monoclinic hafnium oxide (space group P2₁/c), indium–lanthanum defect pair (In_Hf–La_Hf), charge -1, spin 1/2, about C1 symmetry, nucleus: O with 3 Hf at 2.05 to 2.13 Å, 2.74 Å from the atom with the most spin | PBEsol on HSE06 geometries (remark: this charge is never the stable one) | ¹⁷O Fermi contact term -3.10 MHz | anisotropic ¹⁷O hyperfine coupling constant b (A∥ = a + 2b) -4.93 MHz | quadrupolar coupling constant χ of oxygen-17 0.54 MHz | spin density integrated over the atom's Voronoi cell 0.030 electrons